the (010) MgCd2SeTe2 surface (Cm) (film thickness 4.5 Å) was studied in DFT (PBE), where its electron affinity equals 3.43 eV.
Within WC, a neutral vacancy in diamond cubic Si (Fd-3m) (32-atom supercell, referenced to the pure elements) (remark: doubtful: it includes the strain energy of another functional's geometry) is found to have a ΔEf of 3.70 eV. Experimentally, Si (Fd-3m) has a vacancy formation energy of 3.95 eV (single crystal, from unified metal diffusion and crystal growth defect data).
Within DFT (PBE), the (001) NaCl-type SnSe surface (film thickness 17.8 Å) (remark: doubtful: it includes the strain energy of another functional's geometry) is found to have a specific surface energy of 0.10 J/m^2.
Within PBE+D3(BJ), a sheet of alpha-SnO (P4/nmm) (layer count 1) is found to have an energy of cleavage of 0.55 J/m^2.
the (010) NbMo surface (Cmmm) (film thickness 11.5 Å) was studied in DFT (PBE), where its theoretical electronic band gap equals 0.00 eV.
Within DFT (PBEsol), a neutral Cu-site vacancy in Ni2CuAl3 (Cmmm) (24-site supercell) is found to have an average outward movement of the atoms coordinating the defect site of -0.030 Å and a greatest distance moved by any host atom of 0.111 Å.
Within DFT (r2SCAN), Ga2C3N6 (R-3c) (remark: doubtful: it includes the strain energy of another functional's geometry) is found to have a formation enthalpy of -0.10 eV per atom.
Within WC, the (11-20) surface of 2H-SiC (P63mc) (4.6 Å film, hydrogen-capped) is found to have an electron affinity of 1.90 eV.